Calculated properties

gas-phase ligand exchange Mo(CH2CHCH2)Cp(CO)2 + BH3 → MoHCp(CO)2 + BH2CH2CHCH2 by transition-state theory with Eckart tunneling on ωB97M-V//ωB97X-D3(BJ) (remark: not checked against measurements) => log10(k∞/cm³ molecule⁻¹ s⁻¹) at 100 °C -24.0, log10(k∞/cm³ molecule⁻¹ s⁻¹) at 200 °C -20.3, log10(k∞/cm³ molecule⁻¹ s⁻¹) at 300 °C -18.2, log10(k∞/cm³ molecule⁻¹ s⁻¹) at 400 °C -17.2
bare Ru(0001), acetic acid adsorbed, 1.01 nm² cell by transition-state theory on rev-vdW-DF2//r2SCAN+rVV10 (remark: this method missed its lab check on desorption) => Arrhenius desorption activation energy of the intact molecule at 250 °C 0.86 eV, decadic logarithm of the molecular desorption rate constant in s⁻¹ at 150 °C 6.4, decadic logarithm of the molecular desorption rate constant in s⁻¹ at 250 °C 8.4, decadic logarithm of the molecular desorption rate constant in s⁻¹ at 350 °C 9.7, decadic logarithm of the molecular desorption rate constant in s⁻¹ at 450 °C 10.6
clean Si(001)-2×1, calculated in a cell of four dimers, reaction PH3(g) → PH2* + H* (dissociative adsorption) at the two atoms of one dimer (bare Si and bare Si), 1.18 nm² cell by RPBE//r2SCAN+rVV10 (remark: not checked against measurements) => E_ads before reaction (negative = bound) -0.70 eV, reaction energy ΔE, separated reactants → product -1.75 eV
F on O's site in amorphous InGaZnO4 (cooled at 3 K/ps), at an O site originally bonded to Ga at 1.87 Å, Zn at 2.06 Å, In at 2.12 Å by r²SCAN (remark: a learned potential made the glass; not checked against measurements; one site in one model; includes a lasting rearrangement of the glass) => energy change on filling the oxygen vacancy from ½F2 (charge 0 before and +1 after, Fermi level at the conduction band edge, negative if favourable) -4.91 eV, energy change on filling the oxygen vacancy from ½F2 (charge +2 before and +1 after, Fermi level at the conduction band edge, negative if favourable) -4.65 eV
SiN(C(CH3)(NCH3))(CH3)_ad → Me-amd_ad + Si_ad at the iridium (111) surface, Me-amd: N,N'-dimethylacetamidinate by r2SCAN+rVV10//rev-vdW-DF2 (remark: the same calculation in rev-vdW-DF2 missed its lab check) => ETS − EIS, with the adsorbed reactant as initial state 0.25 eV
gaseous Mg(CF3)2 by PBE0-D3(BJ) => μ 0.01 D, ε_HOMO -8.11 eV, computed energy difference between the LUMO and the HOMO 6.40 eV, ZPE 67.0 kJ mol⁻¹, molar entropy under standard conditions of pressure, 298 K 413 J/(mol K), harmonic frequency of the strongest IR band 1040 cm-1
rock salt AlN with Zn on 4.17% of the cation sites and Ta on 2.08% of the cation sites, stress-free, one quasi-random Al45Zn2TaN48 cell by GGA-PBEsol (remark: the same calculation in HSE06 missed its lab check) => computed band gap (counting any defect levels) 1.95 eV
TiCl4 adsorbed on the Si-terminated C54-TiSi2(111) surface precovered with 8.8 Si atoms/nm², simulation cell of 1.36 nm² in the surface plane by r2SCAN+rVV10//rev-vdW-DF2 (remark: the same calculation in rev-vdW-DF2 missed its lab check on clean surfaces) => energy of adsorption (negative = exothermic) -0.54 eV, adsorption energy relative to that on the clean surface (positive = destabilized) 0.23 eV
gas-phase ion-pair formation e⁻ + SiMe2(SiH3) → SiMe2⁺ + SiH3⁻ + e⁻ by CCSD(T)//ωB97X-D3(BJ) (remark: not checked against measurements) => thermodynamic threshold (T = 0 K) 8.71 eV
gas-phase dissociation 1-C6H12⁺ → CH2CHCH2CH2 + C2H5⁺, parent molecule: 1-hexene by ωB97M-V//ωB97X-D3(BJ) (remark: not checked against measurements) => 0 K dissociation energy 2.56 eV
gas-phase reaction [SnH2]2 → 2 SnH2 by PBE0-D3(BJ) (remark: not checked against measurements) => heat of dissociation at 298 K 166.3 kJ mol⁻¹, molar reaction entropy Δ_rS_m at 298 K and 1 bar 149 J/(mol K)
non-crystalline In–Ga–Zn oxide with [In]:[Ga]:[Zn] = 4:2:3, O atom (bonded to 1 In and 2 Ga; 3.49 Å from the defect) at an O vacancy holding two H (charge +2; as one H on metal and a hydroxyl; the missing O was bonded to 2 In and 2 Ga; nearest metals Ga at 1.8 Å, Ga at 2.2 Å, In at 2.4 Å, In at 2.5 Å and Zn at 3.5 Å) by r²SCAN (remark: not checked against measurements; a learned potential made the glass; without the cell's charged background, about 0.2 eV higher per unit of positive charge; with the core hole its sign may differ) => ΔEB(O 1s, initial state) with respect to the pristine-film O average 0.58 eV, initial-state oxygen 1s core-electron binding energy minus that of the same atom without the defect 0.09 eV
bare W(110) surface versus an amorphous Si3N4 surface with 4.3 NH2 per nm² and 4.3 NH per nm², initial uptake of MoCl5 after the inhibitor pyrrole (100 Pa; a full layer wherever it stays), precursor pressure at the surface 10 Pa by transition-state theory on rev-vdW-DF2//r2SCAN+rVV10 (no better than guessing on published processes) (remark: this method missed its lab check on sticking probabilities; first steps on ideal surfaces, not a film's selectivity; one patch of a glass that a learned potential made; the limits are for a further step that takes 1 s or no time; the slab has a lower form; this approach missed its lab check on selectivity; uptake on Si3N4 is rough; uptake on W(110) is rough) => lower limit of log10 r_uptake(W(110)) − log10 r_uptake(Si3N4) at 400 °C -1.8, lower limit of log10 r_uptake(W(110)) − log10 r_uptake(Si3N4) at 550 °C -2.5, upper bound on log10 of the uptake-rate ratio, W(110) to Si3N4, at 400 °C 0.5, upper bound on log10 of the uptake-rate ratio, W(110) to Si3N4, at 550 °C -1.5
monoclinic ZrO2 (space group P2_1/c), Rh_Zr defect, spin-polarized, total moment 1 μB at charge state -4 and 0 μB at charge state -5, not the lowest-energy structure but a metastable one at charge state -5 by DD-r2SCAN (remark: one charge is never the lowest (negative U); it has rearranged away from the named sites; a lower electronic state was found; one vibration describes it poorly; the host also self-traps holes; such barriers missed their lab check, and real ones can be far lower) => hole capture barrier from Marcus theory (initial charge state -5) 2.44 eV
AlN(10-10) fully covered with Al-NH2 and N-H groups (one NH2 per top Al, one H per top N), Al atom (in C3H9AlNO; bonded to O and N, and to 2 N of the surface) of the adsorbed product of the step N-AlMe(OiPr)* + NH3 → N-Al(NH2)(OiPr)* + CH4 (earlier: AlMe2(OiPr) monomer binds at N-H and loses Me as CH4), adsorbate coverage of 1.08 per nm² by HSE06 ΔSCF on r2SCAN+rVV10 geometries (remark: its lab check passed, but had no case like this; its calibration, in a metal, may not carry over; the product may have lower forms) => aluminum 2p3/2 ionisation energy referred to the adsorbate-free surface's vacuum level after calibration against a single measured line 77.66 eV
amorphous SiO2 with 4.1 Si-CH3 per nm², Mo(CO)6 adsorbed, 1.45 nm² cell, gas at 10 Pa by transition-state theory on optB88-vdW//r2SCAN+rVV10 (remark: not checked against measurements; one patch of a glass that a learned potential made; the slab may have a lower form) => log10 θ_mol,eq (fractional, non-reactive) at 250 °C -6.9
gas-phase reaction InEt3 → InEt2 + Et by CCSD(T)//PBE0-D3(BJ) (remark: not checked against measurements) => BDE at 298 K 241.6 kJ mol⁻¹
HfO2/SiO2 on s-Si0.75Ge0.25(001) (pseudomorphic to Si), interstitial H (charge -1; 2.2 Å into the amorphous SiO2 from the Si0.75Ge0.25/SiO2 interface at the channel's upper face; nearest its centre are H at 0.0 Å, Si at 1.5 Å and O at 2.5 Å) in a stack by PBEsol on HSE06 geometries (remark: atoms' shifts narrowly missed their lab check; one small model of the interface; the alloy is an ordered stand-in; includes a wider rearrangement of the stack; atoms move off their sites) => defect-induced initial-state O 1s core-level shift for one atom 3.2 Å from the defect center -0.06 eV, defect-induced initial-state Si 2p core-level shift for one atom 3.4 Å from the defect center -0.16 eV, defect-induced initial-state O 1s core-level shift for one atom 3.5 Å from the defect center 0.02 eV, defect-induced initial-state Si 2p core-level shift for one atom 3.5 Å from the defect center -0.01 eV, defect-induced chemical shift of the silicon 2p binding energy (initial state, one atom, lower-valued of 2 environments at 3.9 Å from the defect centre) -0.01 eV, initial-state Si 2p core-level shift (CLS) in binding energy due to the defect for a single atom at 3.9 Å from its centre (higher in value of 2 inequivalent sites there) 0.07 eV
the aqueous cleavage of the Si-O bond of Si(OSiH3)3-OH (a cluster model of SiO2) by H2SO4, 3 further explicit waters, etchant at 1 mol/L, its parts already together, associative path by ωB97M-V/C-PCM//B3LYP-D4 (remark: this method missed its lab check; the change with temperature is unreliable) => log10(k_Eyring/s⁻¹) per bond at 80 °C with 1 mol/L pre-associated etchant 1.4, log10(k_Eyring/s⁻¹) per bond at 160 °C with 1 mol/L pre-associated etchant 1.5
Ir_5 on clean α-MoO3(010), most stable structure located, not reacted with the substrate by GGA-PBEsol (remark: the same calculation in r2SCAN+rVV10 missed its lab check; an atom lies within the surface; rests on an intact structure that is metastable against reacting with the surface) => ΔE for detaching one adatom to infinite separation on the surface 1.41 eV
bare β-Si3N4(0001), surface Si atom (bonded to 3 N, and to O of the adsorbate; 0.2 Å below the adsorbate-free surface's top heavy atom) beside intact adsorbed O2, coverage 0.67 per nm² by r2SCAN+rVV10 (remark: the surface is metastable, as it has a lower form; at best metastable, as a reacted form is lower) => minimum Si–N bond length 1.63 angstrom, longest Si–N bond length 1.83 angstrom, Si–O bond length to the adsorbate 1.69 angstrom
am-Ga2O3, O atom (bonded to 3 Ga; 3.99 Å from the defect) at interstitial H (charge +1; as a hydroxyl; nearest metals Ga at 2.2 Å, Ga at 2.3 Å, Ga at 2.6 Å, Ga at 2.9 Å and Ga at 2.9 Å) by LAK on r2SCAN geometries (remark: such values missed their lab check; a learned potential made the glass; includes a lasting rearrangement of the glass) => ¹⁷O NMR quadrupolar coupling parameter C_Q 5.28 MHz
amorphous SiOCN with 11 at.% H (Si40O40N18C10H14 model), one N2 molecule, at the minimum-energy site of one simulation cell, centre 2.93 Å from the closest atom of the guest-free glass, closest contact N···H = 2.34 Å by r2SCAN on r2SCAN+rVV10 geometries (remark: not checked against measurements; the glass is a bond-switching model; for the intact gas, which may also react with the glass) => E(host + dissolved gas) − E(host) − E(free gas) -0.10 eV
amorphous Ga-Zn-O with Ga:Zn = 5:1, O atom (bonded to 3 Ga at 1.87 to 1.89 Å), sample 1, generated by quenching, no defect introduced by r²SCAN (remark: such values missed their lab check; a learned potential made the glass) => ¹⁷O NMR quadrupolar coupling parameter C_Q 6.32 MHz, asymmetry parameter of the nuclear quadrupole interaction 0.34